When amorphous Ca2Nb2O7 on a 4H-SiC substrate is calculated with r2SCAN with hybrid band edges (remark: a learned potential made the glass), the valence-band offset ΔE_v (hole barrier) is 3.163 eV. We ran r2SCAN with HSE06 band edges on the Er3Si5–Si(100) interface, with segregated La (remark: this method failed its lab check; 4f levels left out) and found that its φ_Bn is 0.12 eV and its φ_Bp is 0.99 eV. We ran r²SCAN on MgPd on Si(001) and found that its interfacial energy is 0.39 J m⁻². When P-62m Pd2Ge(11-21) on Pm-3m BaNbO3(111) is calculated with r2SCAN+rVV10, the work of separation (WoS) is 2.88 J m⁻², the shortest interatomic distance across the interface is 2.67 Å and the ΔΦ (Pd2Ge relative to BaNbO3) is 0.81 eV.